DFT results

| Formula | Symmetry | Theory | Computed widest gap near the Fermi level [eV] | Computed gap between filled and empty levels [eV] | lab value |
|---|---|---|---|---|---|
| SiO2 | C2/c | PBE+D3 | 5.649 | 5.649 | SiO2 (amorphous, fused silica): band gap 9.0 eV (298 K) |